Formula & Symmetry & Functional & V/N [Å^3/atom] \\
\hline
Hg$_{2}$SeS & #115 & DFT-r2SCAN & 27.7 \\